First-principles data

PBE predicts that Pd3Rb2Te4 in Fddd (+2% uniaxial strain along [100]) has a maximum distance from Te to its first-shell neighbors of 2.658 angstrom and an average transverse strain of -0.795 %.